[LAK on r2SCAN geometries] substitutionally Al-doped w-CdS (P6₃mc), Al_Cd at 1.39% site fraction of the Cd sublattice, 2.8×10²⁰ cm⁻³, neutral dopants in a periodic supercell, lattice constants fixed at the undoped r2SCAN+rVV10 values, without SOC (remark: not checked against measurements): EF relative to the CB edge (undoped host, equal number of excess electrons, jellium countercharge) = 0.625 eV
[HSE06 on r2SCAN geometries] Zn2SnO4 (P4122) with Ta on 12.5% of the Sn sites (1.5×10²¹ cm⁻³), periodic array of neutral dopants, at the undoped r2SCAN lattice, no spin-orbit coupling (remark: not checked against measurements): EF relative to the CB edge (undoped host, equal number of excess electrons, jellium countercharge) = 1.439 eV